When Ag impurity at the Σ5 (310)[001] symmetric tilt grain boundary in face-centered cubic Cu (areal solute density 1/0.81 nm⁻²) is calculated with DFT-r2SCAN (remark: only its sign was checked against measurements), the Rice-Wang change in the work of separation per solute atom (negative if embrittling) (solute at its most stable site on either fracture surface) is -0.06 eV and the change in the work of separation per area (solute at its most stable site on either fracture surface) is -0.01 J/m².

When B interstitial segregant at the (114)[1-10] symmetrical tilt grain boundary in C11b-type WSi2 (areal solute density 1/0.82 nm⁻²) is calculated with RPBE (remark: not checked against measurements), the Rice-Wang change in the work of separation per solute atom (negative if embrittling) (solute left where the cleavage finds it) is -0.63 eV.

We ran RPBE on Cu substituting for Co at the coincidence interface of Si-terminated CoSi2(111) with Ti(0001) (areal solute density 1/0.86 nm⁻², commensurate 7:12 surface cells, θ = 10.9°, ε(Ti) = -2.2%, -2.2%) (remark: the same calculation in r2SCAN missed its lab check; an idealized interface, with no sites tried inside the Ti; the partner has distorted; the fracture surfaces are metastable; the interface was relaxed in a higher electronic state; the conductor would break within itself first) and found that its Rice-Wang change in the work of separation per solute atom (negative if embrittling) (solute on the Ti fracture surface) is 0.50 eV.

We ran DFT-PBEsol on N at the coincidence interface of Ir(111) with N-terminated WC-type TaN(0001) (one solute atom per 1.02 nm², matched at 16:13 surface cells, rotated by 13.9°, TaN strained by 2.7% and 2.7%) (remark: the same calculation in r2SCAN missed its lab check; an idealized interface, with no sites tried inside the TaN; the fracture surfaces are metastable) and found that its Rice-Wang change in the work of separation per solute atom (negative if embrittling) (solute on the TaN fracture surface) is -0.08 eV.

We ran DFT-PBEsol on solute O at a Σ = 3 (110) twist boundary in BCC Mo (areal solute density 1/0.84 nm⁻²) (remark: only its sign in r2SCAN was checked against measurements) and found that its Rice-Wang change in the work of separation per solute atom (negative if embrittling) (solute at its most stable site on either fracture surface) is -2.63 eV.

We ran DFT-r2SCAN on Zr at the Cu/β-Si3N4 coincidence phase boundary, (111) plane of Cu against (0001) plane of β-Si3N4 (solute coverage 1 atom per 0.50 nm², 9:1 coincidence cell, 0° rotation, Si3N4 strained -0.3% and -0.3%) (remark: this method missed its lab check; an idealized interface, with no sites tried inside the Si3N4; the conductor would break within itself first; the fracture surfaces are metastable; includes a transfer of charge that parted faces wouldn't have) and found that its Rice-Wang change in the work of separation per solute atom (negative if embrittling) (solute on the Si3N4 fracture surface) is -1.12 eV and its change in the work of separation per area (solute on the Si3N4 fracture surface) is -0.36 J/m².

When Si segregated at the Σ9 (114)[1-10] symmetric tilt grain boundary in bcc W (areal solute density 1/0.85 nm⁻²) is calculated with RPBE (remark: only its sign in r2SCAN was checked against measurements), the Rice-Wang change in the work of separation per solute atom (negative if embrittling) (solute left where the cleavage finds it) is -1.01 eV.

When interfacial Sn at coincident Cu(111)/Ru(0001) (areal solute density 1/0.72 nm⁻², commensurate 13:12 surface cells, θ = 16.1°, ε(Ru) = -2.7%, -2.7%) is calculated with RPBE (remark: the same calculation in r2SCAN missed its lab check; an idealized interface, with no sites tried inside the Ru; the conductor would break within itself first), the Rice-Wang change in the work of separation per solute atom (negative if embrittling) (solute on the Ru fracture surface) is -0.94 eV.